Calculated properties

amorphous In-Zn mixed oxide with a molar In-to-Zn ratio of 5:1, O atom (bonded to 3 In and 1 Zn; 2.96 Å from the defect) at an O vacancy holding one H (charge +1; as H on metal; the missing O was bonded to 1 In and 2 Zn; nearest metals Zn at 1.8 Å, Zn at 1.9 Å, In at 2.0 Å, In at 3.2 Å and In at 3.7 Å); HSE06 on r²SCAN geometries (remark: such values missed their lab check; a learned potential made the glass); ¹⁷O quadrupole coupling constant (C_Q): 1.91 MHz
a-InGaZnO (In:Ga:Zn = 2:1:1), O atom (bonded to 1 In and 2 Ga; 2.79 Å from the defect) at an O vacancy with one H 2.6 Å away (charge -1; as H on metal; the missing O was bonded to 1 In, 1 Ga and 2 Zn; the metals nearest to the vacant site are Ga at 1.6 Å, In at 1.7 Å, Zn at 2.2 Å, Zn at 2.3 Å and Zn at 3.6 Å); r2SCAN (remark: not checked against measurements; a learned potential made the glass; metals trap two of the electrons, and in HSE06 such forms are almost never as stable as charge +1; without the cell's charged background, about 0.2 eV higher per unit of positive charge; with the core hole its sign may differ); initial-state O 1s core-level binding energy shift relative to the O average in the defect-free film: -0.22 eV; initial-state O 1s core-level binding energy shift relative to the same atom in the defect-free structure: -0.13 eV
sphalerite-type Zn0.67Mg0.33O with Ga occupying 8.33% of the cation sublattice and compensating vacancies occupying 4.17% of it, stress-free, one quasi-random Zn26Mg16Ga4O48 cell; r²SCAN+rVV10 (remark: not checked against measurements); energy referenced to the wurtzite polymorph: 36.2 meV per formula unit
elementary step Ir(CH2CHCH2)(CO)3* → Ir(CH2CCH2)(CO)3* + H* on O-covered Ir(211) with 7.7 preadsorbed O atoms per nm², 1.82 nm² cell; harmonic transition-state theory on RPBE//rev-vdW-DF2 (remark: the barrier may be too high, as the path starts above the reactants' lowest state; may be too fast, as any rise to the separated fragments isn't counted); log10(reaction probability per collision from the gas) at 300 °C, site blocking by the layer ignored: -21.0
tetragonal (P42/nmc) Hf0.5Zr0.5O2 with Pr on 18.8% of the cation sites and compensating vacancies on 4.69% of the O sites, stress-free, one quasi-random Hf13Zr13Pr6O61 cell; LDA (remark: not checked against measurements; the tetragonal cell is distorted, and is tetragonal only on average; the cell is held, and may deform if free; nearer to cubic than to tetragonal); ε∞ (mean): 5.21
Sr-substituted rocksalt CaO (2 Sr_Ca per 16-f.u. cell), one quasi-random cell, stress-free; LDA (remark: not checked against measurements); energy of mixing from 0.875 NaCl-type CaO + 0.125 NaCl-type SrO: 32.0 meV per formula unit
C substituting for Si at the metastable form of the coincidence interface of Si-terminated NiSi2(111) with N-terminated TiN(111), one solute atom per 0.88 nm², matched at 7:12 surface cells, rotated by 10.9°, TiN strained by -2.8% and -2.8%; r2SCAN (remark: this method missed its lab check; an idealized interface, with no sites tried inside the TiN; the clean interface may be only metastable; the conductor would break within itself first; the fracture surfaces are metastable); solute-induced change in the work of separation per solute atom in the Rice-Wang model, solute on the TiN side after fracture (negative = embrittling): -1.42 eV; W_sep(segregated) − W_sep(clean) per unit area, solute on the TiN fracture surface: -0.26 J/m^2
wurtzite zinc oxide (P63mc), Ir at the Zn position (IrZn), charge +2, spin 1/2, about Cs symmetry, nucleus: O with 4 Zn at 1.94 to 1.98 Å, 5.05 Å from the atom with the most spin, mean of 2 alike; PBEsol on HSE06 geometries (remark: sensitive to the k-mesh); e²qQ/h for ¹⁷O: -0.49 MHz; site spin magnetisation (Voronoi-cell integration): 0.009 electrons
the reaction AlCl3* → AlCl2* + Cl* on Al/Ir-terminated IrAl(110) precovered with 2.9 CH2CHCH2 per nm², 1.02 nm² cell; optB88-vdW//rev-vdW-DF2 (remark: the same calculation in rev-vdW-DF2 missed its lab check on clean surfaces' barriers; the saddle has no imaginary mode on a rigid slab); activation energy from the adsorbed reactant: 0.54 eV; Ea,app (from the gas-phase reactant): -1.99 eV
monoclinic hafnium oxide (P21/c), Nb at the Hf position paired with N at the O position (NbHf–NO), charge -1, spin 1/2, on the O site with 4 Hf at a mean 2.20 Å, about C1 symmetry, nucleus: O with 3 Hf at 2.14 to 2.21 Å and 1 Nb at 2.19 Å, 2.19 Å from the atom with the most spin; HSE06; principal component of A(¹⁷O) with the smallest absolute value: 3.85 MHz; principal component of A(¹⁷O) with the second-largest magnitude: 6.25 MHz; ¹⁷O A-tensor eigenvalue of largest magnitude: -7.95 MHz; core correction A1c to the ¹⁷O Fermi-contact hyperfine coupling: 1.81 MHz
the transition state of the gas-phase abstraction AlCl3 + GeH3 → AlCl2 + GeH3Cl, doublet path; ωB97X-D3(BJ); imaginary frequency magnitude: 461 cm-1; length of the additional Al-Ge bond between the two reactants: 4.33 Å; Al–Ge Mayer BO (additional inter-reactant bond): 0.24; net Hirshfeld charge on the first reactant moiety: -0.15 e; fragment spin population of reactant 1: 0.58
amorphous In-Zn mixed oxide with a molar In-to-Zn ratio of 1:1, Zn atom (bonded to 4 O; 2.54 Å from the defect) at an O vacancy with one H 2.0 Å away (charge -1; as H on metal; the missing O was bonded to 1 In and 3 Zn; the metals nearest to the vacant site are In at 1.6 Å, Zn at 1.9 Å, Zn at 2.1 Å, Zn at 2.6 Å and Zn at 3.3 Å); r2SCAN (remark: not checked against measurements; a learned potential made the glass; it may ionize in a larger cell; metals trap two of the electrons, and in HSE06 such forms are almost never as stable as charge +1; without the cell's charged background, about 0.2 eV higher per unit of positive charge; with the core hole its sign may differ); initial-state Zn 1s core-level binding energy shift relative to the Zn average in the defect-free film: -0.02 eV; initial-state Zn 1s core-level binding energy shift relative to the same atom in the defect-free structure: 0.07 eV
hydroxylated α-Al2O3(0001), with 15.3 bridging OH per nm², band of the bend of OH bonded to two Al (mixed with the symmetric N-C stretch of CH3 bonded to N; rock of CH3 bonded to N; the higher in wavenumber of 2 such; one mode per cell) at the reacting site before the step O-H* + O-SiMe2(NMe2)* → (O)2SiMe2* + HNMe2 (earlier: SiMe2(NMe2)2 binds at O-H and loses NMe2 as HNMe2), 1.4 nm² cell; rev-vdW-DF2 (remark: such values missed their lab check in r2SCAN+rVV10); harmonic vibrational wavenumber ν̃: 1001 cm-1
W5Si3 (I4/mcm), W5Si3-type structure, in tension along [001], other stresses relaxed; RPBE (remark: past the first instability in r2SCAN); tensile stress (true) at 22.5% extension: 26.5 GPa; tensile stress (true) at 25% extension: 27.3 GPa; tensile stress (true) at 27.5% extension: 27.9 GPa; tensile stress (true) at 30% extension: 28.5 GPa; tensile stress (true) at 32.5% extension: 29.1 GPa; tensile stress (true) at 35% extension: 29.5 GPa
Ge_B-doped cubic BN (F-43m) at 6.25% B-site occupancy (5.3×10^21 cm^-3), periodic array of neutral dopants, at the undoped r2SCAN lattice; r2SCAN (remark: the same calculation in HSE06 missed its lab check); relative SOC correction to m_opt for the undoped host with rigid bands at the same electron concentration n: 0.0 %
gas-phase reaction Ta(OH)F4 + H2O → Ta(OH)2F3 + HF; ωB97M-V//ωB97X-D3(BJ) (remark: this method missed its lab check on activation energies; the saddle lies below the separated products); activation enthalpy at 298 K relative to the separated reactants on the singlet surface: 9.7 kJ mol⁻¹
zinc blende AlN with Sr on 8.33% of the cation sites and Ti on 8.33% of the cation sites, stress-free, one quasi-random Al40Sr4Ti4N48 cell; r²SCAN+rVV10; Q_Bader(Al), mean: 2.48 e; Q_Bader(Ti), mean: 2.02 e; Q_Bader(Sr), mean: 1.41 e; Q_Bader(N), mean: -2.36 e
Ru2Al3 (I4/mmm), Cr diffusing by the vacancy mechanism, on Al's site, paired with a vacancy of Al; r2SCAN (remark: not checked against measurements); vacancy–solute binding energy, positive for attraction: 0.05 eV
an extra Nb atom in amorphous Ru80P20, relaxed from the largest voids, mean over sites; r2SCAN (remark: not checked against measurements; a learned potential made the glass); insertion energy relative to bulk Nb: -0.37 eV
gas-phase dissociative electron attachment e⁻ + NbF5(NHMe2) → NbF5⁻ + HNMe2; r²SCAN-D4//ωB97X-D3(BJ) (remark: not checked against measurements); thermodynamic threshold energy at 0 K: -0.19 eV
WCl5* → WCl4* + Cl* on I-precovered, Si-terminated tetragonal WSi2(112) (5.6 I/nm²), 1.24 nm² cell; harmonic transition-state theory on RPBE//rev-vdW-DF2 (remark: the layer has a lower arrangement that the search missed; the surface itself rearranges; the layer rearranges into a higher form than its reference, and a lower one may exist; may include a further rebuilding of the surface; any barrier to entering the layer is left out; may be too fast, as any rise to the separated fragments isn't counted); log10(reaction probability per collision from the gas) at 300 °C, site blocking by the layer ignored: -17.3
zircon (ZrSiO4), Zr vacancy defect (VZr), charge -1, spin 1/2, about C1 symmetry, nucleus: Zr with 8 O at 2.11 to 2.29 Å, 4.22 Å from the atom with the most spin; DD-PBE0 on HSE06 geometries (remark: this charge is never the stable one; the state is in doubt; the isotropic part is numerically unsure by about 3 MHz; the isotropic part lacks core polarization); isotropic hyperfine parameter a for zirconium-91: 0.77 MHz
4H-silicon carbide, Mg at the Si position paired with Al at the Si position (MgSi–AlSi), in its lowest form at each charge; HSE06 (remark: the spin is unsure; not checked against measurements); lowest principal elastic dipole moment at charge 0 (positive sign: defect expands the lattice): 14.3 eV; second-largest principal component of the elastic dipole tensor for charge state 0 (positive if the defect expands the lattice): 15.9 eV; elastic dipole tensor, max. principal value (q = 0, > 0 for expansion): 18.2 eV
clean (010) surface of β-Ga2O3, C atom (bonded to 2 C and N) of intact adsorbed aniline, coverage 0.73 per nm²; r²SCAN on r²SCAN+rVV10 geometries (remark: the surface is metastable, as it has a lower form); ground-state Bader charge of C: 0.28 e; Bader charge on C in the core-hole state, including the charge of the hole: -0.87 e; Bader electron gain ΔN of the adsorbate in response to core ionization (overestimates the transferred charge): 0.21
organosilicate glass (SiCOH) with one methyl group to three Si (modelled as Si30C10O55H30), reaction Si-O + HBr → Si-Br + H-O of one molecule with one Si-O bond, lowest found in a search over such bonds; PBE0-D3(BJ) on r²SCAN+rVV10 geometries (remark: barely checked against measurements; the glass is a bond-switching model; probably about 0.2 eV too low, to judge by coupled cluster on molecules; the attacked bond doesn't fully break); transition-state energy relative to the gas-phase molecule and pristine glass: 0.63 eV
Hf–O bond cleavage in the hafnium silicate cluster model Hf(OSiH3)2(OH)–OSiH3 by aqueous H2O2 with the reagent's O–O bond left intact, 3 further explicit waters, etchant at 1 mol/L, a path on which the metal first binds the new group; ωB97M-V/C-PCM//B3LYP-D4 (remark: this method missed its lab check; includes the metal's uptake of water; the metal may hold too few waters; forms with a further bridge, which can be much lower, were left out); relative free energy of the product complex (PC) at 25 °C, with the sum of the isolated reactants set to zero: -37.1 kJ mol⁻¹
a bilayer of boron phosphide on MoSSe (S-Mo-Se from the bottom) in AbA Ba stacking, sites lettered from the bottom, anions in capitals, strained to a common lattice; rev-vdW-DF2 with spin-orbit coupling (remark: not checked against measurements); absolute K-point VBM position (referenced to the vacuum above): -5.292 eV; fraction of the VBM probability density in layer 1 from the bottom: 100 %; fraction of the VBM probability density in layer 2 from the bottom: 0.00 %; vacuum-aligned CBM at K (top-side vacuum reference): -4.395 eV; layer 1 character of the conduction-band minimum (bottom layer = 1): 9 %; layer 2 character of the conduction-band minimum (bottom layer = 1): 91 %
3C-SiC crystal (F-43m) with 1.5×10²¹ manganese atoms per cubic centimeter incorporated on 3.12% of its silicon sites, periodic array of neutral dopants, at the undoped r2SCAN lattice, no spin-orbit coupling; r2SCAN (remark: not checked against measurements); majority-spin Mn d level centre in the valence band, measured from the valence-band maximum: -0.87 eV; bottom of the majority-spin Mn d level in the valence band (above the valence band edge): -1.47 eV; upper edge of the Mn d states within the valence band in the majority-spin channel, referred to the VBM: -0.37 eV; occupation of the majority-spin Mn d level in the valence band: 100 %; share on Mn of the majority-spin Mn d level in the valence band: 34 %
a-InGaZnO (In:Ga:Zn = 3:2:1), In atom (bonded to 5 O; 3.73 Å from the defect) at an O vacancy holding one H (charge +1; as H on metal; the missing O was bonded to 2 In, 1 Ga and 1 Zn; nearest metals Ga at 1.9 Å, Zn at 2.1 Å, In at 2.3 Å, In at 2.7 Å and In at 3.2 Å); r2SCAN (remark: not checked against measurements; a learned potential made the glass; without the cell's charged background, about 0.2 eV higher per unit of positive charge; with the core hole its sign may differ); initial-state In 1s core-level binding energy shift relative to the In average in the defect-free film: -0.03 eV; initial-state In 1s core-level binding energy shift relative to the same atom in the defect-free structure: -0.04 eV
a shorted capacitor of wurtzite Al0.67Sc0.33N (0001) between Pt(111) electrodes, 8 cation planes thick, ordered alloy with zigzag chains of the rarer cation, fcc Pt strained to fit the film, abrupt single-domain model, with W in place of the metal of the electrode's first plane at its top interface, polarized away from the top interface, planes counted from the interface that the polarization points away from; r²SCAN+rVV10 (remark: not checked against measurements); mean net Bader charge on the cations of cation layer 7: 2.23 e; mean net Bader charge on the cations of cation layer 8: 2.18 e
a 4-layer stack of MoSi2N4 in AbBcBbA CaAbAaC AbBcBbA BcCaCcB stacking, sites lettered from the bottom, anions in capitals; HSE06-D3(BJ) on r²SCAN+rVV10 geometries (remark: not checked against measurements); electrostatic potential difference (vacuum above minus vacuum below): 127.9 mV; P_2D (out of plane, positive upward): 1.132 pC/m
gas-phase ion-pair formation e⁻ + NbHEt4 → NbEt4⁺ (rearranged) + H⁻ + e⁻; PBE0-D3(BJ)//ωB97X-D3(BJ) (remark: not checked against measurements); thermodynamic threshold energy at 0 K: 7.30 eV